{"formula": "TiO2 in the rutile structure", "case": "(110) film strained 25% of the way to the lattice of RhO2, space group Ima2, the ideal rutile cell's axes a ≤ b", "xc": "r2SCAN+rVV10", "remark": "not checked against measurements; its symmetry isn't settled", "a-axis lattice constant [angstrom]": 4.561, "unit cell parameter b [angstrom]": 4.561, "lattice parameter c [angstrom]": 2.984, "formula-unit volume [Å³]": 31.05, "largest departure of a unit-cell angle from 90° [°]": 0.1}
{"formula": "aqueous-phase hydrolysis of the In-N linkage by H3O⁺ in the In(OH)2(H2O)-NHIn(OH)2(H2O) cluster representing InN", "case": "3 additional explicit water molecules, 1 M etchant, hydrolysis", "xc": "PBE0-D3(BJ)/SMD//B3LYP-D4", "remark": "this method missed its lab check; the metal has fewer neighbors than in many solids, so may react far more easily than its film; the metal may hold too few waters; ωB97M-V's barriers on metals are below measured ones; forms with a further bridge, which can be much lower, were left out", "ΔG‡(25 °C, largest rise from reactants or any earlier minimum) [kJ mol⁻¹]": 71.8, "log10(k_Eyring/s⁻¹) per bond at 25 °C with 1 mol/L etchant": 0.2}